DFT results

We ran r²SCAN+rVV10 on cubic Sr₂SbI (No. 227) and found that its energy of formation is -1.57 eV/atom. When rhombohedral MnTcO₃ (No. 161) (double counting: following, kelvin: 600) is calculated with PBEsol+DMFT at 600 K, the magnetic ions' share of the states at the poorer edge of that gap is 72 %.